## Y3Cu4Si2 in C2/m, (001) surface, 23.0 Å film
HSE06 results
theoretical band gap: 0.00 eV

## Co<sub>7</sub>Ti<sub>6</sub>(10-11) surface in R-3m, #166, 4.0 Å thick
r2SCAN results
remark: doubtful
magnetic moment: 0.44 μB per atom

## Ag<sub>3</sub>Pt<sub>2</sub>Sc<sub>3</sub> in P-62m, #189
SevenNet-l3i5 (machine-learned potential) results
bulk modulus: 105 GPa

## PbScIO<sub>6</sub> in P312, #149, neutral Cu<sub>i</sub>, 27-atom supercell, referenced to the pure elements
SevenNet-l3i5 (machine-learned potential) results
formation energy: 0.79 eV

## Pd<sub>2</sub>PuSi<sub>2</sub>(100) surface in I4/mmm, #139, 6.1 Å thick
PBEsol results
remark: not the ground state
work function: 4.03 eV

## AlAg<sub>2</sub>BaSe<sub>4</sub>(010) surface in I222, #23, 10.7 Å thick
PBEsol results
theoretical band gap: 0.00 eV

## TiSn2PtSe8 in P2/m, neutral Pt-on-Se antisite (next to 2 Sn and 1 Ti), 24-atom cell
r²SCAN+rVV10+SOC results
density of states within about 0.4 eV of the Fermi level: 0.152 states/eV per atom

## CuNiHfMg in F-43m, #216
r2SCAN results
density of states within about 0.2 eV of the Fermi level: 0.651 states/eV per atom
mean Fermi velocity: 4.684 10⁵ m/s

## ordered W<sub>0.75</sub>Mo<sub>0.25</sub>S<sub>2</sub> in Pm, #6
rev-vdW-DF2 results
volume: 17.9 Å³ per atom

## Al<sub>5</sub>Mo in R-3c, #167, Zn<sub>Mo</sub>, substituted fraction x = 1/8
r²SCAN+SOC results
density of states within about 0.4 eV of the Fermi level: 0.302 states/eV per atom

## Li<sub>3</sub>ClI<sub>2</sub> in Imm2, #44, Te<sub>I</sub>, substituted fraction x = 1/10
r²SCAN+D3(BJ)-ATM results
net spin moment of the cell: 1 μB
largest spin moment on one atom: 0.477 μB

## TlKS(100) surface in P2<sub>1</sub>/m, #11, 16.7 Å thick
PBEsol results
ionization energy: 3.36 eV